DFT results

Calculations on LiBiSn2O6 (space group R3) (at 2 GPa) with DFT-PBEsol yield a hole effective mass mh* harmonically averaged over directions of 1.640 m0. With DFT-r2SCAN, we obtain for Mn3Li5Si2O10 (space group P1, triclinic) a largest atomic spin magnetic moment of 4.440 μB. Calculations on Ru3Pt2 (space group I4/mmm, tetragonal) with DFT-PBE yield a density of electronic states g(E) within roughly 0.2 eV on either side of the Fermi level of 1.151 states/eV per atom. With DFT-PBE, we obtain for Al2AsSb (space group P3m1) a unit-cell parameter a of 4.219 Å, a unit-cell parameter c of 6.955 Å, a D_calc of 3.883 g cm⁻³, an avg. NN distance rNN of 2.545 Å, a shortest center-to-vertex distance in the Al coordination polyhedron of 2.496 Å and a maximum first-shell bond length around aluminum of 2.696 Å. With PBE+D3(BJ), we obtain for SnSeTe (space group P3m1) a density of electronic states g(E) within roughly 0.4 eV on either side of the Fermi level of 0.516 states/eV per atom. With PBE+D3(BJ), we obtain for Fe4AsPCl2 (space group P4mm) (spins alternating (100) planes) a density of electronic states g(E) within roughly 0.4 eV on either side of the Fermi level of 0.857 states/eV per atom, a spin polarization around the Fermi energy of -5.57 %, a largest atomic spin magnetic moment of 1.982 μB and a ΔE relative to the FM-initialized calculation of 113.4 meV per Fe atom. Calculations on GaScO3 (space group Cm, monoclinic) ((010) biaxial strain, ε = -0.8%) with DFT-r2SCAN yield a maximum first-shell bond length around gallium of 2.131 Å and a lattice strain Δd/d0 of the (010) planes of 0.437 %. Calculations on CaLiBi (space group P4/nmm) with DFT-PBEsol (remark: without LO-TO splitting) yield a maximum zone-center phonon frequency (no LO-TO splitting) of 356 cm-1. Calculations on V2Ti2HfN5 (space group R-3m, rhombohedral) (uniaxial strain ε = +0.8% along [0001]) with GFN1-xTB (tight binding) (remark: doubtful: it relaxed to a cell whose proportions differ from the given one's by over 8%) yield an atomic volume of 8.7 A^3/atom. Calculations on Ti2Si3C5 (space group P3m1) (-0.5% uniaxial strain along [0001]) with DFT-PBEsol yield a computed direct band gap of 1.216 eV. With DFT-PBEsol, we obtain for titanium carbide (space group P3m1, trigonal) (remark: doubtful: it includes the strain energy of another functional's geometry) a formation enthalpy of 0.10 eV atom⁻¹. In the lab, TiC (Fm-3m) shows a formation enthalpy of -184.1 kJ/mol (298.15 K, oxygen bomb calorimetry). Calculations on InScY2N4 (space group C2/m, monoclinic) ((100) biaxial strain, ε = +2%) with DFT-PBE yield a softest optical mode frequency at q = 0 (negative if unstable) of 95.63 cm-1, a direction-averaged optical dielectric constant of 9.580 and a direction-averaged n(0) of 3.095.